Calculated properties

transition-state theory on r²SCAN+rVV10 predicts that the reaction O-H* + Hf(NMe2)4 → O-Hf(NMe2)3* + HNMe2 (Hf(NMe2)4 = tetrakis(dimethylamido)hafnium) at a full inhibitor layer of 1-hexyne (bound by BuCCH + OH* → C6H9* + H2O; 5.0 per nm²), less one molecule per cell, on amorphous HfO2 with 6.7 OH per nm² (1.19 nm² cell, gas at 10 Pa) (remark: not checked against measurements; a surface atom is drawn up, over an unknown barrier; an unconfirmed saddle; one patch of a glass that a learned potential made; with estimated vibrations) has an Arrhenius E_a of the reaction from the adsorbed state at 250 °C of 1.59 eV, a log10 A (s⁻¹), reaction from the adsorbed state, 250 °C of 9.9, a decadic logarithm of the rate coefficient in s⁻¹ for reaction out of the adsorbed state at 250 °C of -5.4, a log10 of the backward rate constant (s⁻¹) at 250 °C of 7.6 and a log10 of the reactive uptake coefficient at 250 °C of -17.7.
transition-state theory on rev-vdW-DF2//r²SCAN+rVV10 gives the reaction O-H* + Ru(acac)2(CO)2 → O-Ru(acac)(CO)2* + Hacac (Ru(acac)2(CO)2 = bis(acetylacetonato)dicarbonylruthenium) on amorphous Al2O3 with 7.2 OH/nm² (2.22 nm² cell, gas at 10 Pa) (remark: not checked against measurements; one patch of a glass that a learned potential made; the slab has a lower form) an Arrhenius activation energy of the gaseous product's desorption step, 250 °C of 1.31 eV and a log10(k_des/s⁻¹) of the gaseous product at 250 °C of 6.3.
optB88-vdW//r²SCAN+rVV10 predicts that MoCl5 adsorbed on a full inhibitor layer of (3-aminopropyl)triethoxysilane (bound by APTES → SiC7H18NO2* + C2H5O*; 1.3 per nm²) on clean W(110) (1.48 nm² cell) (remark: not checked against measurements; the adsorbed precursor is ionized, so this holds only at about one per cell; the reference layer relaxed to a lower form) has a non-dissociative adsorption energy (negative if bound) of -2.50 eV.
transition-state theory on r²SCAN+rVV10 gives the reaction HfCl4 → HfCl3* + Cl* at a full inhibitor layer of 1-hexene (bound by BuCHCH2 → C6H11* + ½ H2; 4.4 per nm²), less one molecule per cell, on clean Ru(0001) (1.57 nm² cell, gas at 10 Pa) (remark: not checked against measurements; from a constrained structure, not a true saddle; the inhibitors move aside, over an unknown barrier; the top may be a constrained point on the way into the layer; with estimated vibrations) an Arrhenius E_a of the reaction from the adsorbed state at 250 °C of 0.51 eV, a log10 A (s⁻¹), reaction from the adsorbed state, 250 °C of 12.4, a decadic logarithm of the rate coefficient in s⁻¹ for reaction out of the adsorbed state at 250 °C of 7.5, a log10 of the backward rate constant (s⁻¹) at 250 °C of 1.9 and a log10 of the gross forward rate per site in s⁻¹ at 250 °C, not corrected for the reverse reaction of 1.1.
transition-state theory on rev-vdW-DF2//r²SCAN+rVV10 predicts that MoCl5 adsorbed on a full inhibitor layer of (dimethylamino)trimethylsilane (bound by SiMe3(NMe2) → SiC5H14N* + ½ H2; 1.9 per nm²), less one molecule per cell, on clean Cu(110) (1.08 nm² cell, gas at 10 Pa) (remark: not checked against measurements; the inhibitors move aside, over an unknown barrier; with estimated vibrations) has a log10(equilibrium coverage) of the molecularly adsorbed species at 400 °C, as a fraction of sites and with reactions neglected of 0.0.
r²SCAN+rVV10 predicts that the reaction WF5* + H2 → WHF4* + HF on TiN(111), with a full layer of O in the places of the next N, and H on one O in three, carrying the product of O-H* + WF6 → O-WF5* + HF (0.93 nm² cell) (remark: not checked against measurements) has an activation barrier relative to the adsorbed state of 1.77 eV, a transition-state energy relative to the separated reactants of 1.67 eV, a reaction energy from the separated reactants to the adsorbed products of 1.15 eV, a reaction energy from the separated reactants to the separated products of 1.29 eV and a desorption energy E_des of the gas-phase product of 0.14 eV.
transition-state theory on r²SCAN+rVV10 predicts that the reaction O-[C10H23Si]* + HfCl4 → O-HfCl3* + [C10H23Si]Cl at a full inhibitor layer of (dimethylamino)dimethyl(octyl)silane (bound by SiMe2(nOct)(NMe2) + H* → SiC10H23* + C2H7N; 2.8 per nm²), less one molecule per cell, on amorphous SiO2 with 4.1 OH/nm² (1.45 nm² cell, gas at 10 Pa) (remark: not checked against measurements; an unconfirmed saddle; one patch of a glass that a learned potential made; the reference layer relaxed to a lower form; the slab has a lower form; with estimated vibrations) has a log10 A (s⁻¹), reaction from the adsorbed state, 250 °C of 13.1 and a decadic logarithm of the rate coefficient in s⁻¹ for reaction out of the adsorbed state at 250 °C of -7.8.
transition-state theory on r²SCAN+rVV10 gives the reaction [C2H4S2]H* + Hf(NMe2)4 → [C2H4S2]Hf(NMe2)3* + HNMe2 (Hf(NMe2)4 = tetrakis(dimethylamido)hafnium) at a full inhibitor layer of 1,2-ethanedithiol (bound by ethanedithiol + NH2* → C2H5S2* + NH3; 3.4 per nm²), less one molecule per cell, on amorphous Si3N4 with 4.3×10¹⁴ cm⁻² NH2 and 4.3×10¹⁴ cm⁻² NH (1.16 nm² cell, gas at 10 Pa) (remark: not checked against measurements; its edge-sharing tetrahedra may be unusually reactive; one patch of a glass that a learned potential made; the reference layer relaxed to a lower form; the slab has a lower form; with estimated vibrations) an Arrhenius E_a of the reaction from the adsorbed state at 250 °C of 0.21 eV, a log10 A (s⁻¹), reaction from the adsorbed state, 250 °C of 13.1, a decadic logarithm of the rate coefficient in s⁻¹ for reaction out of the adsorbed state at 250 °C of 11.0, a log10 of the backward rate constant (s⁻¹) at 250 °C of 8.0 and a log10 of the reactive uptake coefficient at 250 °C of -0.8.
transition-state theory on optB88-vdW//r²SCAN+rVV10 predicts that the reaction [C4H9S]* + MoF6 → F* + [C4H9S]MoF5* at a full inhibitor layer of butanethiol (bound by BuSH → C4H9S* + ½ H2; 5.9 per nm²) on bare Mo(110) (1.54 nm² cell, gas at 10 Pa) (remark: not checked against measurements; each molecule is taken to wait as the bound ion; from a constrained structure, not a true saddle; the adsorbed precursor is ionized, so this holds only at about one per cell; the top may be a constrained point on the way into the layer; with estimated vibrations) has a decadic logarithm of the rate coefficient in s⁻¹ for reaction out of the adsorbed state at 400 °C of -2.2.